Simulation summary

Q: What does GGA-PBEsol give for BiSb (space group R3m) (+4.5% biaxial strain in the (11-20) plane)?
A: The lowest optical phonon at the zone centre (negative if imaginary) is 82.30 cm⁻¹.

Q: What does GGA-PBEsol give for SrHfO3 (space group P4/mbm)?
A: The lowest optical phonon at the zone centre (negative if imaginary) is 46.18 cm⁻¹, the mean electronic relative permittivity is 4.445, the long-wavelength refractive index (mean over directions) is 2.108 and the birefringence (extraordinary less ordinary index) is 0.018.

Q: What does MACE-MPA-0 (machine-learned potential) give for Mg₂SnZrS₂O₄ (space group I4/m)?
A: The lowest optical phonon at the zone centre (negative if imaginary) is -253.8 cm⁻¹.

Task: estimate the GGA-PBEsol result for CdZn₃S₂Se₂ (space group R3m).
Answer: lowest optical phonon at the zone centre (negative if imaginary) 37.45 cm⁻¹

Task: estimate the PET-OMat-S (machine-learned potential) result for GaN (+1.5% strain applied along the [11-20] axis).
Answer: lowest optical phonon at the zone centre (negative if imaginary) 146.0 cm⁻¹

Q: What does PET-OMAD-S (machine-learned potential) give for MgN₂ (space group I4/mmm)?
A: The lowest optical phonon at the zone centre (negative if imaginary) is 233.3 cm⁻¹.

Task: estimate the GGA-PBE result for BaPI (space group Cc) ((010) plane strained biaxially by +2.4%, remaining dimensions unchanged).
Answer: lowest optical phonon at the zone centre (negative if imaginary) 24.07 cm⁻¹

Task: estimate the PET-OMAD-S (machine-learned potential) result for In₃CuS₃Te₂ (space group P-62m).
Answer: lowest optical phonon at the zone centre (negative if imaginary) -76.40 cm⁻¹

Q: What does SevenNet-0+D3(BJ) (machine-learned potential) give for BaPbF₄ (space group P4/nmm)?
A: The lowest optical phonon at the zone centre (negative if imaginary) is -37.51 cm⁻¹.

Q: What does MACE-MPA-0 (machine-learned potential) give for Co₂NBr (space group P3m1)?
A: The lowest optical phonon at the zone centre (negative if imaginary) is 84.57 cm⁻¹.

Task: estimate the SevenNet-0 (machine-learned potential) result for Rh₂NiCu₂Al₅ (space group C2/m).
Answer: lowest optical phonon at the zone centre (negative if imaginary) 79.59 cm⁻¹

Task: estimate the PET-OMat-S (machine-learned potential) result for GaSc₅N₆ (space group P-6m2).
Answer: lowest optical phonon at the zone centre (negative if imaginary) 123.0 cm⁻¹

Task: estimate the LDA result for NiO (space group P4₂/mmc) (+2% strain applied along the [100] axis).
Answer: lowest optical phonon at the zone centre (negative if imaginary) 222.3 cm⁻¹

Task: estimate the GGA-PBE result for Sr₂PdO₃ (space group Immm) ((100) plane strained biaxially by +0.75%).
Answer: lowest optical phonon at the zone centre (negative if imaginary) -129.9 cm⁻¹

Task: estimate the GGA-PBEsol result for KSn₂AsBr₂ (space group P-6m2).
Answer: lowest optical phonon at the zone centre (negative if imaginary) 48.19 cm⁻¹

Q: What does GGA-PBE give for NbZn₂ (space group Fd-3m)?
A: The lowest optical phonon at the zone centre (negative if imaginary) is 90.41 cm⁻¹.